Calculated properties

When PbGa$_2$Br$_2$Cl$_2$ in C2/m is calculated with r2SCAN+rVV10, the electrons per atom (filled shells, Pb 6s) is 2.0, the band centre from the valence band top (filled shells, Pb 6s) is -6.85 eV, the electrons per atom (filled shells, Pb 6p) is 1.3, the electrons per atom (filled shells, Ga 4s) is 1.9, the band centre from the valence band top (filled shells, Ga 4s) is -3.06 eV and the electrons per atom (filled shells, Ga 4p) is 0.9.
We ran r2SCAN meta-GGA on Zr$_2$TiPt in P4/mmm and found that its electrons per atom (filled shells, Zr 4d) is 3.1, its band centre from the Fermi level (filled shells, Zr 4d) is -2.05 eV, its electrons per atom (filled shells, Ti 3d) is 2.9, its band centre from the Fermi level (filled shells, Ti 3d) is -1.10 eV, its electrons per atom (filled shells, Pt 5d) is 8.9 and its band centre from the Fermi level (filled shells, Pt 5d) is -4.06 eV.
When Fr$_2$NaEuF$_6$ in Fm$\bar{3}$m is calculated with r2SCAN meta-GGA, the electrons per atom (filled shells, Eu 5d) is 1.1, the band centre from the valence band top (filled shells, Eu 5d) is -3.33 eV, the electrons per atom (filled shells, Eu 4f) is 6.1, the band centre from the valence band top (filled shells, Eu 4f) is -0.62 eV, the electrons per atom (filled shells, F 2p) is 5.7 and the band centre from the valence band top (filled shells, F 2p) is -2.34 eV.
When Sc$_2$Pt$_2$GaAl$_3$ in Cm is calculated with r2SCAN meta-GGA, the electrons per atom (filled shells, Sc 3d) is 1.8, the band centre from the Fermi level (filled shells, Sc 3d) is -2.07 eV, the electrons per atom (filled shells, Pt 5d) is 9.0, the band centre from the Fermi level (filled shells, Pt 5d) is -4.19 eV, the electrons per atom (filled shells, Ga 4s) is 1.1 and the band centre from the Fermi level (filled shells, Ga 4s) is -6.95 eV.
When Pd$_4$Ag$_3$Bi in I4/mmm is calculated with r2SCAN meta-GGA, the electrons per atom (filled shells, Bi 6p) is 3.2 and the band centre from the Fermi level (filled shells, Bi 6p) is -4.24 eV.
We ran r2SCAN meta-GGA on BaAu$_4$Al$_4$ in I4/m and found that its electrons per atom (filled shells, Ba 5p) is 6.0, its band centre from the Fermi level (filled shells, Ba 5p) is -14.41 eV, its electrons per atom (filled shells, Au 5d) is 9.6, its band centre from the Fermi level (filled shells, Au 5d) is -5.72 eV, its electrons per atom (filled shells, Al 3p) is 2.5 and its band centre from the Fermi level (filled shells, Al 3p) is -4.04 eV.
We ran r2SCAN+rVV10 on C$_7$H$_7$ClN$_4$ in P2$_1$/c and found that its electrons per atom (filled shells, C 2p) is 2.6, its band centre from the valence band top (filled shells, C 2p) is -5.65 eV, its electrons per atom (filled shells, H 1s) is 0.6, its band centre from the valence band top (filled shells, H 1s) is -6.42 eV, its electrons per atom (filled shells, N 2p) is 3.3 and its band centre from the valence band top (filled shells, N 2p) is -4.51 eV.
When EuPt$_4$Ag in F$\bar{4}$3m is calculated with r2SCAN meta-GGA, the electrons per atom (filled shells, Eu 5d) is 2.0, the band centre from the Fermi level (filled shells, Eu 5d) is -3.38 eV, the electrons per atom (filled shells, Eu 4f) is 6.7, the band centre from the Fermi level (filled shells, Eu 4f) is -0.26 eV, the electrons per atom (filled shells, Pt 5d) is 8.9 and the band centre from the Fermi level (filled shells, Pt 5d) is -3.19 eV.